DFT results

- TlBi (space group Pm-3m): DFT-r2SCAN DOS near EF (about ±0.2 eV) 0.532 states/eV per atom, mean Fermi velocity ⟨vF⟩ 12.04 10⁵ m/s
- Zn3Cu3Si2 (space group Pmmm), under 8 GPa pressure: DFT (LDA) (remark: doubtful: the k-mesh, or the interpolation on it, may be too coarse) DOS near EF (about ±0.2 eV) 0.281 states/eV per atom
- Mn2NiGaN (space group P4/mmm), +3.6% shear strain between [001] and [100]: DFT-PBEsol DOS near EF (about ±0.2 eV) 0.553 states/eV per atom, spin polarisation in the vicinity of the Fermi level -0.03 %, max. atomic spin moment ms 1.608 Bohr magnetons, energy relative to the unstrained structure 2.772 meV per atom, shear stress σs 2.398 GPa
- AgIn (space group P-6m2), -1% strain applied along the [11-20] axis: DFT (LDA) DOS near EF (about ±0.2 eV) 0.268 states/eV per atom, mean Fermi velocity ⟨vF⟩ 11.56 10⁵ m/s, energy relative to the unstrained structure 0.349 meV per atom, uniaxial stress σ (positive in tension) -0.364 GPa
- Mg2ZnGe (space group Cmcm): DFT-PBE (remark: doubtful) DOS near EF (about ±0.2 eV) 0.334 states/eV per atom
- Ge2Ga2Te5 (space group P-3m1): DFT (LDA) DOS near EF (about ±0.2 eV) 0.362 states/eV per atom
- Mn4HgPb (space group P-6m2), +1.2% biaxial strain in the (10-10) plane: revTPSS DOS near EF (about ±0.2 eV) 0.830 states/eV per atom, spin polarisation in the vicinity of the Fermi level 12.08 %, max. atomic spin moment ms 3.635 Bohr magnetons
- hexagonal zirconium monophosphide (space group P6_3/mmc): DFT (LDA) DOS near EF (about ±0.2 eV) 0.269 states/eV per atom
- A7 elemental antimony, (10-10) in-plane biaxial strain of -2.25%: DFT-PBEsol (remark: doubtful: the k-mesh, or the interpolation on it, may be too coarse) DOS near EF (about ±0.2 eV) 0.110 states/eV per atom
- Cu2CdSnO4 (space group P-3m1): PW91 DOS near EF (about ±0.2 eV) 0.568 states/eV per atom, max. atomic spin moment ms 0.000 Bohr magnetons
- WReSe4 (space group P-6m2): rev-vdW-DF2 DOS near EF (about ±0.2 eV) 0.563 states/eV per atom
- RhCo3Pt (space group R3m), (0001) in-plane biaxial strain of -0.8%: DFT-PBEsol DOS near EF (about ±0.2 eV) 1.270 states/eV per atom, spin polarisation in the vicinity of the Fermi level -30.57 %, max. atomic spin moment ms 1.747 Bohr magnetons, energy relative to the unstrained structure 2.891 meV per atom, average in-plane normal stress (+ tensile, − compressive) -4.575 GPa